Simulation summary

Compound & Space group & System & Method & Result \\
\hline
C$_{18}$H$_{12}$P$_{4}$ & No. 2 & at p = 1 GPa & HSE06+D3 & calculated electronic band gap 1.16 eV \\
Fe$_{4}$CoSi$_{2}$ & No. 166 & - & GGA-PBEsol & ρ 7.569 g cm⁻³; average distance from each atom to its closest neighbor 2.368 Å; lattice parameter a 3.891 Å; lattice constant c 16.99 Å; average distance from the Si site to its 14 nearest neighbors 2.558 Å \\
RbPbRhF$_{6}$ & No. 216 & - & GGA-PBEsol & atomic volume 14.6 Å³/atom \\
Hf$_{3}$S$_{5}$Se & No. 146 & - & rMS-RPBEl & conduction-band effective mass 0.58 m0 \\
LaPtSn$_{2}$Si & No. 107 & - & r²SCAN & compression modulus 93 GPa \\
Cd$_{2}$SnS$_{2}$Te & No. 156 & - & PET-MAD-S 1.6 (machine-learned potential) & atomic volume 24.1 Å³/atom \\
Sn7Si2C3 & P3m1 & at 4 GPa & OFR2 & calculated electronic band gap 0.00 eV \\
UIr3B2 & P6/mmm & +0.5% uniaxial strain along [0001] & GGA-PBEsol & average strain perpendicular to the loading direction -0.173 % \\
C10H20MgO12 & P-1 & at 1 GPa & r²SCAN & conduction-band effective mass 2.01 m0 \\
MoVPt$_{2}$S$_{8}$ & No. 3 & - & r²SCAN+rVV10 & ρ 5.852 g cm⁻³; average distance from each atom to its closest neighbor 2.332 Å; lattice parameter a 5.669 Å; b-axis lattice constant 6.666 Å; lattice constant c 5.958 Å; conventional unit cell angle β 90.03 ° \\
CdGe$_{2}$ & No. 166 & - & r²SCAN & compression modulus 55 GPa \\
C6H9GaF3NO & P21/c & - & vdW-DF-C09 & atomic volume 9.2 Å³/atom \\
Ni$_{10}$HgAu & No. 12 & sheared by +2.25% between the [010] and [100] axes & r²SCAN & N(E) within ~0.4 eV of E$_{F}$ 1.044 states/eV per atom; spin polarisation near the Fermi level -68.92 %; maximum local spin moment 0.758 μB \\
LaYFe2CGe2 & Cm & - & GGA-PBEsol & atomic volume 16.7 Å³/atom \\
LiHg$_{2}$InSe$_{2}$S$_{2}$ & No. 81 & - & r²SCAN & lattice parameter a 5.914 Å; lattice constant c 11.89 Å; ρ 5.951 g cm⁻³; average distance from each atom to its closest neighbor 2.509 Å; minimum first-shell distance around In 2.491 Å; maximum first-shell bond length around indium 2.590 Å \\
Y$_{2}$NiCd & No. 11 & at the lattice parameters of Y$_{2}$NiZn & r²SCAN & N(E) within ~0.2 eV of E$_{F}$ 0.791 states/eV per atom \\